DFT results

| formula | system | functional | on-site force constant of Ge (in any direction) [eV/Å²] |
|---|---|---|---|
| β-silicon carbide | germanium-for-carbon substitution, neutral charge state | HSE06 hybrid DFT | 27.5 |